With r²SCAN, we obtain for an ordered substitutional alloy with S occupying 1/16 of the Ru sites in Ru (space group #194) (neutral Ru15S cell of symmetry Pm, in tension along [0001], other stresses relaxed) (remark: the cell distorts with no load, and only one orientation of that was followed) a volume change (at 1% tensile strain) of 0.5 %, a volume change (at 2.5% tensile strain) of 1.3 %, a volume change (at 5% tensile strain) of 2.7 %, a volume change (at 7.5% tensile strain) of 4.3 %, a volume change (at 8.8% tensile strain) of 4.9 % and a volume change (at 9.4% tensile strain) of 5.1 %.
With r²SCAN, we obtain for RuSi (space group #221) (in tension along [211], other stresses relaxed) (remark: past the first instability in r2SCAN) a volume change (at 22.5% tensile strain) of 9.8 %, a volume change (at 25% tensile strain) of 10.9 % and a volume change (at 27.5% tensile strain) of 11.9 %.